{"compound": "PtCu", "space_group": "No. 65", "method": "PET-OMat-S (machine-learned potential)", "volume per atom [A^3/atom]": 14}